DFT results

formula; system; functional; remark; result
amorphous Si3N4 with 4.3 NH2 and 4.3 NH per nm²; "reaction [CHO2]* + MoCl5 → Cl* + [CHO2]MoCl4 at a full inhibitor layer of HCOOH (bound by HCOOH + NH2* → CHO2* + NH3; 4.3 per nm²), 1.16 nm² cell"; r2SCAN+rVV10; "one patch of a glass that a learned potential made; the slab has a lower form"; "dTS(Mo–O), reacting atoms 2.11 Å; dTS(Cl–Si), reacting atoms 2.38 Å; dTS(Mo–Cl), reacting atoms 2.41 Å; dTS(O–Si), reacting atoms 2.08 Å"
amorphous SiO2 with 4.1 OH per nm²; "reaction MoF6 → MoF5* + F* at a full inhibitor layer of trimethoxy(propyl)silane (bound by Si(nPr)(OMe)3 + H* → SiC5H13O2* + CH4O; 2.8 per nm²), less one molecule per cell,, 1.45 nm² cell"; r2SCAN+rVV10; "an unconfirmed saddle; one patch of a glass that a learned potential made; the slab has a lower form"; "dTS(Mo–O), reacting atoms 2.06 Å; dTS(F–Si), reacting atoms 1.94 Å; dTS(Mo–F), reacting atoms 2.07 Å; dTS(O–Si), reacting atoms 1.77 Å"